DFT results

Compound	Symmetry	Theory	n	Δn
half-Heusler HfIrSb	-	r2SCAN, of the electrons alone	3.782	0.000
bismuth tantalate (BiTaO4)	Pnna	r2SCAN, of the electrons alone, at long wavelengths	2.314	0.063
LiBeP	P4/nmm	r2SCAN, of the electrons alone, at long wavelengths	2.736	0.301
Sr2NF	I41/amd	r2SCAN, of the electrons alone, at long wavelengths	2.131	0.135
KF3	I4/mcm	r2SCAN, of the electrons alone	1.579	0.360
CsScO2	R3m	PBEsol, of the electrons alone	2.161	0.072
orthorhombic beryllium silicon nitride	Pna21	r2SCAN, of the electrons alone, at long wavelengths	2.067	0.042
KBr2Cl	P21/m	r2SCAN, of the electrons alone, at long wavelengths	2.023	1.345